Crystal & System & Functional & Least positive Hirshfeld charge on one Cl atom [e] & Most positive Hirshfeld charge on one Cl atom [e] & Lowest Hirshfeld spin population on one Cl atom & Highest Hirshfeld spin population on one Cl atom \\
\hline
gaseous TiCl4(NCMe)⁻ & doublet, in loosely held pieces, anion of: (acetonitrile)tetrachlorotitanium & ωB97X-D3(BJ) & -0.30 & -0.29 & 0.02 & 0.03 \\